Computed values

At the r2SCAN+D3(BJ) level, a nanosheet of trigonal PbZrBr₆ (space group P312, trigonal) (1-layer-thick film) shows an energy of cleavage of 0.15 J/m^2. At the r2SCAN+rVV10 level, wolframite-type scandium tantalate(010) surface (film thickness 11.4 Å) (remark: doubtful: it includes the strain energy of another functional's geometry) shows a surface energy γ of 1.25 J/m^2. According to PBE, a nanosheet of rhombohedral SbGaSe₂Te (space group R3m, rhombohedral) (layer count 2) (remark: doubtful) has an electron work function of 4.16 eV. According to SevenNet-l3i5 (machine-learned potential), rhombohedral InAlO₃ (space group R3c, rhombohedral) has a wavenumber of the lowest-lying optical phonon at the Brillouin zone centre (negative if imaginary) of 145.3 cm-1. At the HSE06@PBE level, the (0001) surface of SrCd2P2 (space group P-3m1) (14.6 Å film) shows a VBM depth below vacuum of 4.62 eV. At the r²SCAN level, monoclinic ordered In₀.₅Al₀.₅BSb₂(010) surface (space group Cm, monoclinic) (film thickness 4.0 Å) shows an E_vac − E_CBM of 4.09 eV. According to PBE, the (010) surface of LiSbSe2 (space group P21/m) (14.4 Å film) has an E_vac − E_CBM of 4.55 eV. At the EAM (force field) level, orthorhombic Pt₄Ag₄MgPb₃ (space group Pmm2, orthorhombic) (remark: doubtful: it relaxed to a cell whose proportions differ from the given one's by over 8%) shows a polycrystalline shear modulus in the Voigt-Reuss-Hill approximation of 24.28 GPa, a polycrystalline Young's modulus (Hill) of 66.87 GPa, a highest Gamma-point phonon wavenumber of the calculated cell of 231.6 cm-1, a Poisson's ratio (Hill) of 0.377, a vL (polycrystal) of 3.056 km s⁻¹ and a transverse elastic wave velocity in the polycrystal of 1.358 km s⁻¹. At the PBE level, orthorhombic Sc₂AlAs₃(001) surface (space group Immm, orthorhombic) (film thickness 11.5 Å) shows a theoretical band gap of 0.00 eV. At the r²SCAN level, tetragonal RuIrGeSi(110) surface (space group P4mm, tetragonal) (film thickness 8.2 Å) shows a surface energy γ of 1.26 J/m^2. Experimentally, undoped AlAs (zincblende, F-43m) has a band gap of 2.15 eV (300 K, indirect). At the B3LYP level, a neutral Al vacancy (V_Al) in cubic aluminum arsenide (54-atom host supercell) shows a theoretical max. energy gap near EF of 1.305 eV, a theoretical energy separation between the highest filled and lowest empty states of 1.176 eV, a cell spin magnetic moment of 3 μ_B and a maximum site-projected spin moment of 0.296 μ_B. At the r²SCAN level, orthorhombic TiPdSi₂(010) surface (space group Pmn2₁, orthorhombic) (film thickness 17.2 Å) shows an electron work function of 4.65 eV.